First-principles data

V_O + H near the interface of a-Al2O3 on a-InGaZn4O7, 0.4 Å into the amorphous Al2O3 from interface 2
functional: HSE06
remark: one site in one model; a nearby site is lower; a lower state of another sort isn't counted; includes a wider rearrangement of the stack; an unsure charge correction; a lower structure may be missing; the passivant doesn't stay bonded at the defect; not checked against measurements
hydrogen binding energy with respect to interstitial H 4.5 Å into amorphous Al2O3 (positive = bound), Fermi level at the valence-band maximum of amorphous InGaZn4O7: 0.70 eV
binding energy (positive if bound) relative to interstitial H 4.5 Å into the amorphous Al2O3, Fermi level at the CBM of amorphous InGaZn4O7: 0.70 eV